Calculated properties

Crystal; Symmetry; Case; Theory; Remark; Result
Ba2MgF6; I4/mmm; electrons; HSE06 + spin-orbit coupling; -; "highest power factor over relaxation time (with a coefficient of at least 100 microvolt per K, 300 K) 3.6 ×10¹⁰ W/(m K² s); highest power factor over relaxation time (with a coefficient of at least 100 microvolt per K, 600 K) 13 ×10¹⁰ W/(m K² s)"
IrPtB; #11; -; DFT (r2SCAN); -; "field gradient Vzz (Ir) -7.52 ×10²¹ V/m²; field gradient's asymmetry (Ir) 0.22; quadrupole coupling size (Ir) 148 MHz; highest NQR line (Ir) 74.8 MHz; field gradient Vzz (Pt) -4.83 ×10²¹ V/m²; field gradient's asymmetry (Pt) 0.27"
W5Sb4; I4/m; -; DFT (r2SCAN); -; "elastic constant (C13) 60.2 GPa; elastic constant (C33) 102 GPa"
KV2O4(IO3)3; Ima2; on the r2SCAN structure; G0W0@PBE; -; calculated least direct gap 3.13 eV
BaMgIrIn₂; #123; -; DFT (r2SCAN); -; "field gradient Vzz (Ir) 5.43 ×10²¹ V/m²; field gradient's asymmetry (Ir) 0.00; quadrupole coupling size (Ir) 107 MHz; highest NQR line (Ir) 53.6 MHz"
W2SeS3; Pm; F on Se's site; hybrid DFT (HSE06); -; "transition level above valence band (+1/0) 0.73 eV; transition level below conduction band (+1/0) 0.80 eV; transition level above valence band (0/-1) 1.32 eV; transition level below conduction band (0/-1) 0.22 eV"
BaCaZn; #129; -; r²SCAN+rVV10; -; magnetic moment 0.0 μB/atom
HgCdO₂; #166; cadmium self-interstitial; r²SCAN with HSE06 band edges; further charges may be stable; transition level below conduction band (+2/+1) 0.20 eV